aqueous-phase conversion of [MoOF(OH)₃]⁻ to [MoOF₂(OH)₂]⁻ by HF with release of H₂O by PBE0-D3(BJ)/SMD//B3LYP-D4 with no outer waters (remark: not checked against measurements, and ωB97M-V/SMD's mean absolute error on binding constants is 8.1 log units) → log K value for the reaction at 25 °C 6.7